Formula  System  Functional  Remark  Result
1L-GeSe in the SnS-type phase  under +2% biaxial strain, relaxed from a polar initial structure  r²SCAN  not checked against measurements  VBM relative to the vacuum level above -5.279 eV; CBM energy referenced to the top-surface vacuum level -3.292 eV
m-HfO₂  H–N defect pair (Hᵢ–N_O), charge +1, spin 1/2, on the O site with 3 Hf at a mean 2.08 Å, about C1 symmetry, nucleus: H with 1 N at 1.03 Å and 1 Hf at 2.47 Å, part of the defect, 1.03 Å from the atom with the most spin  HSE  this charge is never the stable one  ¹H isotropic hyperfine coupling constant -46.1 MHz; electron–nuclear dipolar coupling A_dip of ¹H (A∥ = A_iso + 2A_dip) 25.0 MHz; Voronoi atomic spin population ρ 0.041 electrons; N_s↑ − N_s↓ in the atom's PAW sphere -0.011 electrons; integrated p spin density inside the atomic PAW sphere 0.006 electrons
amorphous In-Ga oxide (In:Ga = 2:1)  In atom (with a share of the trapped electrons; neighbours O at 2.12, 2.14, 2.19, 2.36 and 2.64 Å; nearest metal In at 2.84 Å; 1.74 Å from the defect) at an O vacancy (charge 0; the missing O was bonded to 2 In and 1 Ga; nearest metals In at 1.7 Å, In at 1.7 Å, Ga at 2.6 Å, Ga at 3.1 Å and Ga at 3.3 Å)  r²SCAN  a learned potential made the glass; it may ionize in a larger cell  increase in s-electron count within the atomic sphere relative to the same atom without the defect 0.09
bare Cu(111) surface relative to amorphous SiO₂ with 4.1 OH nm⁻²  initial uptake of tetrakis(ethylmethylamido)hafnium after the inhibitor 3-hexyne (100 Pa; a layer with a one-molecule gap in each cell wherever it stays), precursor pressure of 10 Pa  transition-state theory on r2SCAN+rVV10 (no better than guessing on published processes)  this method missed its lab check on sticking probabilities; first steps on ideal surfaces, not a film's selectivity; one patch of a glass that a learned potential made; the slab has a lower form; this approach missed its lab check on selectivity; uptake on Cu(111) is rough; uptake on SiO2 may be too high  orders of magnitude by which uptake on Cu(111) is faster than on SiO₂ at 250 °C -9.0; orders of magnitude by which uptake on Cu(111) is faster than on SiO₂ at 350 °C -8.8
the aqueous cleavage of the Si-N bond of Si(NHSiH3)(NH2)2-NHSiH3 (a cluster model of silicon nitride) by HF with H3O⁺  3 further explicit waters, etchant at 1 mol/L, its parts already together, associative path  ωB97M-V/C-PCM//B3LYP-D4  this method missed its lab check; probably overstates the barrier, as another protonated group would leave first; ωB97M-V's Si-N barriers are far below those from measured etch rates  ΔG‡(25 °C, largest rise from reactants or any earlier minimum) 60.6 kJ/mol; log10 k (Eyring, per bond, k in s⁻¹, 25 °C, 1 M preassociated etchant) 2.2
NH₂/NH-terminated amorphous Si₃N₄ (4.3 NH₂/nm², 4.3 NH/nm²)  MoCl5 adsorbed on a full inhibitor layer of butylamine (bound by BuNH2 → C4H11N*; 1.7 per nm²), less one molecule per cell,, supercell area of 1.16 nm²  r2SCAN+rVV10  a better pose may have been missed; one patch of a glass that a learned potential made; the slab has a lower form  nearest-neighbor distance from the molecule's Cl to surface H 2.53 Å; closest approach of the molecule's Cl to any inhibitor H atom 2.33 Å; nearest-neighbor distance from the molecule's Mo to surface N 2.26 Å; z(Mo, precursor) − z(top heavy atom, undisturbed layer) -0.4 Å; total Bader charge of the adsorbed molecule -0.46 e
Ta(NH₃)Br₅(ads) → Ta(NH₃)Br₄(ads) + Br(ads) on ε-TaN(101̄1) (N termination)  -  harmonic transition-state theory on RPBE//rev-vdW-DF2  the saddle is mainly another motion than the bond's breaking  log10(k_f/s⁻¹) at 200 °C 13.0; log10(k_f/s⁻¹) at 300 °C 13.1; log10(k_f/s⁻¹) at 400 °C 13.1; log₁₀(k_−1/s⁻¹), reverse step, per site with θ = 1 for each reacting adsorbate, T = 300 °C -13.4
clean Al(111)  Cl atom (bonded to Al of the surface) of the adsorbed product of the step MoCl5 → MoCl4* + Cl*, adsorbed at an areal density of 0.91/nm²  RPBE ΔSCF on r2SCAN+rVV10 geometries  not checked against measurements; the product may have lower forms  Cl 2p3/2 XPS chemical shift referenced to Cl bonded to H in the free HCl molecule after addition of the adsorbate-free surface's work function -5.39 eV